| compound | space group | case | theory | remark | result |
|---|---|---|---|---|---|
| ordered Cu3Al0.5Ga0.5 | Pmm2 | - | PBEsol+D3 | doubtful: it includes the strain energy of another functional's geometry | formation energy -0.18 eV per atom |
| Rb2NaBiCl6 | P4/mmm | under biaxial strain of +2% in the (001) plane | DFT-LDA | - | energy relative to the unstrained cell 5.341 meV/atom; mean in-plane stress, positive in tension 1.346 GPa |
| Mn2AuAl | Pmmm | - | WC | - | density of states within about 0.2 eV of the Fermi level 0.802 states/eV per atom; mean Fermi velocity 3.115 10⁵ m/s; spin polarisation near the Fermi level -42.80 %; largest spin moment on one atom 2.805 μB |
| PbCdSe2 | P4mm | - | AM05 | - | density of states within about 0.2 eV of the Fermi level 0.167 states/eV per atom; mean Fermi velocity 5.570 10⁵ m/s |